Calculated properties

low-density amorphous InGaZnO4 (5.24 g/cm³), O atom (bonded to 2 In, 1 Ga and 1 Zn; 2.97 Å from the defect) at an O vacancy holding two H (charge +2; as one H on metal and a hydroxyl; the missing O was bonded to 2 In and 2 Zn; nearest metals In at 2.0 Å, In at 2.2 Å, Zn at 2.2 Å, Zn at 2.3 Å and Ga at 3.4 Å); HSE06 on r²SCAN geometries (remark: such values missed their lab check; a learned potential made the glass); NQCC C_Q for ¹⁷O -2.44 MHz